Computed values

* Mg2PbSiP4 [I-4]: r2SCAN CBM effective mass 0.36 m0
* barium niobium oxide BaNb2O6 [No. 55]: PBEsol CBM effective mass 0.95 m0
* CaAlAsO [No. 186]: PBEsol (remark: doubtful) CBM effective mass 0.31 m0
* As2S2Se [No. 14]: HISS CBM effective mass 0.54 m0